- Si₃Ge [P4̄m2], Bi atom occupying a Si lattice site (next to 2 Ge and 2 Si), 1 in 24: DFT (PBEsol) lattice constant a 3.911 Å, lattice constant c 5.543 Å, mean distance from the doped site to its 4 nearest neighbours 2.671 Å, change in volume per atom 2.066 %
- In₂Ga₂AsSb₃ [R3m]: r2SCAN meta-GGA density of states within about 0.4 eV of the Fermi level 0.058 states/eV per atom